Calculated properties

LAK on r2SCAN geometries gives an O atom (bonded to 2 In and 2 Ga; to 1 In and 2 Ga without the defect; 3.33 Å from the defect) at an O vacancy holding one H (charge +1; as H on metal; the missing O was bonded to 1 In, 2 Ga and 1 Zn; nearest metals Ga at 1.8 Å, In at 2.3 Å, Ga at 2.8 Å, Zn at 2.9 Å and Zn at 3.2 Å) in In-Ga-Zn oxide (amorphous, 1:4:1 metal atomic ratio) (remark: such values missed their lab check; a learned potential made the glass) a nuclear quadrupole coupling constant C_Q of ¹⁷O of 3.90 MHz.
r2SCAN+rVV10//rev-vdW-DF2 predicts that the reaction HfH(NH2)CpCl* → Hf(NH2)CpCl* + H* on Hf/N-terminated HfN(100) (remark: the same calculation in rev-vdW-DF2 missed its lab check) has an activation energy from the adsorbed reactant of 1.01 eV.
r2SCAN predicts that Ba_{In} in ZB indium monophosphide (q = -1) (remark: its structure depends on the supercell's size) has a Ba-P bond length (4 nearest P atoms) of 2.97 Å.
LC-ωPBE-D3(BJ)/SMD//B3LYP-D4 with no outer waters predicts that the aqueous conversion of [Cd(CH2N5)2(H2O)4] (distorted octahedral, singlet, ligand bound by 2 ring N) to [Cd(CH2N5)2(H2O)2] (tetrahedral, singlet, ligand bound by 2 ring N) (balanced by liquid water; ligand, in any protonation state: 5-aminotetrazolate) (remark: not checked against measurements) has a standard ΔG at 25 °C of 0.9 kJ/mol.